- Al_Ge point defect in unsupported puckered 2D GeS: rev-vdW-DF2 (remark: its spin or shape changed in this method; such values missed their lab check) (+/0) defect level above the top of the valence band 0.76 eV, (+/0) defect level below the bottom of the conduction band 0.90 eV, vacuum-referenced (+1/0) charge transition level -4.40 eV
- 3C-silicon carbide (No. 216), Co_Si defect, net spin 4 μB at charge -1 and 3 μB at charge -2: DFT-HSE06 (remark: the spin is unsure) (-/2-) defect level above the top of the valence band 1.94 eV, (-/2-) defect level below the bottom of the conduction band 0.28 eV